formula	symmetry	functional	net spin moment [μB/atom]
GdFe2SiC	Cmcm	r2SCAN meta-GGA	0.00
zirconium diselenide	Fd3̄m, no. 227	r2SCAN meta-GGA	0.00
Bi2MgSnO6	R3	HSE06 hybrid DFT	0.00
Cu₂MoBr₆	R3̄, no. 148	r²SCAN+D4	0.22
MgTiTeO₆	P4₂nm, no. 102	r²SCAN+U	0.00
YCu₂P₂	P3̄m1, no. 164	r2SCAN meta-GGA	0.00
Cr₁₅Ta₁₆O₈₄(SeO₄)	R3m, no. 160	r²SCAN+rVV10	0.00
TiCu₃Al	Cmcm, no. 63	r2SCAN meta-GGA	0.00